Computed values

ScSb(BO3)2 in R-3 by G₀W₀@r2SCAN (with r2SCAN's spin-orbit coupling added) -> calculated spin-orbit-corrected G0W0 minimum direct gap 5.21 eV, lowest direct bandgap relative to the fundamental bandgap (one-shot GW with spin-orbit interaction) 0.13 eV
Lu2Sc4SiS5 (10-1) surface in C2/m by r2SCAN meta-GGA -> WF 2.8 eV
Li3TaSb8O16 in C222 by HSE06 hybrid DFT -> calculated E_g 3.1 eV
CaPb4Te5 (calcium lead telluride) in I4/m, temperature: 300 by r2SCAN+rVV10 -> c-axis phonon thermal conductivity κ_ph at room temperature (Boltzmann transport equation, r²SCAN meta-GGA) 1.69 W/(m·K)
PbBi6O12 (lead bismuth oxide) in P-1, (001) surface plane by r2SCAN meta-GGA -> surface energy σ 0.3 J m-2
YCoAl5 in P4/mmm by the RPA on formation and cohesion (on r2SCAN's orbitals) -> cohesive energy in the random-phase approximation 4.00 eV atom⁻¹
HfZr5N8 in Cm, (20-3) surface by r2SCAN meta-GGA (remark: may be polar) -> surface energy σ 1.8 J m-2
ScWC2 (scandium tungsten carbide) in R-3m by G₀W₀@r2SCAN -> inelastic lifetime τ of 2 eV electrons in the G0W0 approximation 7.5 fs, electron λ_inel (2 eV, G₀W₀) 2.6 nm, electron λ_inel (5 eV, G₀W₀) 1.3 nm, quasihole lifetime at 2 eV from one-shot GW 9.4 fs, hot-hole inelastic mean free path λ_h at 2 eV from one-shot GW 5.2 nm